DFT results

F/Si(100)-(2×1) with F-Si-Si-F dimers, etch step (*Si)CF3 + HF(g) → *SiF + CHF3(g) (HF breaking the last C-Si back bond; once the site has reacted with 2 F2; C in place of the reacting Si atom), lateral cell size: 1.18 nm²; transition-state theory on r2SCAN+rVV10 (remark: this method missed its lab check on barriers); log10 of the forward rate per vacant site (s⁻¹) from the gas at a reactant partial pressure of 1 Torr and 25 °C: -21.7; log10 of the forward rate per vacant site (s⁻¹) from the gas at a reactant partial pressure of 1 Torr and 250 °C: -11.0; log10 of the forward rate per vacant site (s⁻¹) from the gas at a reactant partial pressure of 1 Torr and 600 °C: -5.1; decadic logarithm of the barrier-crossing rate constant in s⁻¹ from the adsorbed state at 25 °C: -18.1; decadic logarithm of the barrier-crossing rate constant in s⁻¹ from the adsorbed state at 250 °C: -4.9; decadic logarithm of the barrier-crossing rate constant in s⁻¹ from the adsorbed state at 600 °C: 2.1
α-cristobalite SiO<sub>2</sub>(101) surface with 4.9 single silanols/nm², etch step (*O)3SiH + HCl(g) → (*O)2SiHCl + *OH (HCl breaking the Si-O back bond), lateral cell size: 1.63 nm²; transition-state theory on r2SCAN+rVV10 (remark: this method missed its lab check on barriers); log10 of the forward rate per vacant site (s⁻¹) from the gas at a reactant partial pressure of 1 Torr and 25 °C: -16.5; log10 of the forward rate per vacant site (s⁻¹) from the gas at a reactant partial pressure of 1 Torr and 250 °C: -8.5; log10 of the forward rate per vacant site (s⁻¹) from the gas at a reactant partial pressure of 1 Torr and 600 °C: -4.1; decadic logarithm of the barrier-crossing rate constant in s⁻¹ from the adsorbed state at 25 °C: -14.4; decadic logarithm of the barrier-crossing rate constant in s⁻¹ from the adsorbed state at 250 °C: -3.0; decadic logarithm of the barrier-crossing rate constant in s⁻¹ from the adsorbed state at 600 °C: 3.0
clean germanium-terminated silicon (001) surface, 2×1, reaction SiH3CH3(g) → SiH2CH3* + H* (dissociative adsorption) at the two atoms of one dimer (bare Ge and bare Ge), 2.36 nm² simulation cell; transition-state theory on HSE06-D3(BJ)//r2SCAN+rVV10 (remark: r2SCAN+rVV10 missed its lab check on barriers); log10 of the rate in s⁻¹ per unoccupied site for gas-phase reactant at 1 Torr crossing the barrier at 400 °C: 1.3; log10 of the rate in s⁻¹ per unoccupied site for gas-phase reactant at 1 Torr crossing the barrier at 600 °C: 1.5; log10 of the rate in s⁻¹ per unoccupied site for gas-phase reactant at 1 Torr crossing the barrier at 800 °C: 1.7; log10 of the rate in s⁻¹ per unoccupied site for gas-phase reactant at 1 Torr crossing the barrier at 1000 °C: 1.9; log k (base 10, s⁻¹) referenced to the adsorbed state, T = 400 °C: 7.4; log k (base 10, s⁻¹) referenced to the adsorbed state, T = 600 °C: 8.5